Calculated properties

Crystal	Functional	Remark	Calculated Tauc band gap [eV]	Index of refraction at 633 nm
amorphous Hf59Ta31Sc10 oxide	r2SCAN with HSE06's shift	a learned potential made the glass	4.940	2.115
amorphous Si60Mg21Ti12B7 oxide	r2SCAN with HSE06's shift	a learned potential made the glass	4.700	1.615